First-principles data

W2Al5 in P4/mbm, No. 127; hybrid DFT (HSE06); average DOS within approximately ±0.4 eV of the Fermi level 0.351 states/eV per atom
Mg6Rh2Pt in P-3m1, No. 164, Ni substituting for Rh, 1 out of 8; r2SCAN+rVV10; average DOS within approximately ±0.4 eV of the Fermi level 0.326 states/eV per atom